{"formula": "atomic O adsorbed on Ir(111) precovered with 1.9 acac per nm²", "case": "1.61 nm² cell, acac: acetylacetonate", "xc": "RPBE//rev-vdW-DF2", "remark": "the same calculation in rev-vdW-DF2 missed its lab check on clean surfaces", "E_f (vs. H2O(g), H2(g)) [eV]": 0.71}
{"formula": "atomic Rh adsorbed on Rh(111) precovered with 11.9 O per nm²", "case": "1.01 nm² cell", "xc": "r2SCAN+rVV10//rev-vdW-DF2", "remark": "the same calculation in rev-vdW-DF2 missed its lab check on clean surfaces; the slab's lower magnetic state isn't used", "formation energy relative to Rh(s) [eV]": 1.39, "ΔE_ads relative to the clean surface (positive = weaker adsorption) [eV]": -0.23}
{"formula": "OH on Mo(111)", "xc": "rev-vdW-DF2", "remark": "this method missed its lab check", "E_f (vs. H2O(g), H2(g)) [eV]": -1.27}
{"formula": "cyclic CCCCHCHCH adsorbed on the Ru(10-15) surface", "xc": "optB88-vdW//rev-vdW-DF2", "remark": "the same calculation in rev-vdW-DF2 missed its lab check", "E_f (vs. CH4(g), H2(g)) [eV]": 6.04}
{"formula": "oxygen interstitial in a-InGaZnO4", "case": "mean over 3 sites with 1 In + 1 Ga + 2 Zn around the defect's anion, Fermi level at the conduction band minimum, against ½O2", "xc": "DFT-HSE06", "remark": "a learned potential made the glass; not checked against measurements, and a related check on crystals missed", "formation energy in charge state -2 [eV]": -0.87}